First-principles data

formula  case  method  remark  vacuum level with the adsorbate relative to that of the adsorbate-free surface [eV]
bare AlN (10-10) substrate  intact adsorbed SiH3(NiPr2), 1.08 nm⁻² coverage  r²SCAN on r²SCAN+rVV10 geometries  at best metastable, as a reacted form is lower  -1.39
fluorinated wurtzite ZnO(10-10) (F coverage 11.9 nm⁻²)  reacted TaCl5 (split into Cl4Ta (on F, O and Zn) and Cl (on Zn)), 0.75 nm⁻² coverage  r²SCAN on r²SCAN+rVV10 geometries  the surface is metastable, as it has a lower form; other products may be lower  -0.38
chlorinated (0001) surface of α-Al2O3 carrying 5.1 terminal (singly bonded) Cl and 5.1 bridging OH per nm²  adsorbed product of the step O-H* + SiH3(NiPr2) → O-SiH3* + HNiPr2, 0.73 nm⁻² coverage  r²SCAN on r²SCAN+rVV10 geometries  the product may have lower forms  0.02
α-cristobalite SiO2(101) slab with single (Q3) silanols at a coverage of 4.9 nm⁻²  intact adsorbed HNEt2, 0.61 nm⁻² coverage  r²SCAN on r²SCAN+rVV10 geometries  at best metastable, as a reacted form is lower  -0.51